Simulation summary

oxygen atom transfer between OsO4 and CO to give OsO3 and CO2 in the gas phase by ωB97X-D3(BJ) -> Hirshfeld atomic charge of osmium in product 1 0.70 e, r_C–O (new bond in product 2) 1.16 Å, C-O Mayer BO (bond formed, product 2) 2.11, partial atomic charge of carbon in the second product (Hirshfeld method) 0.35 e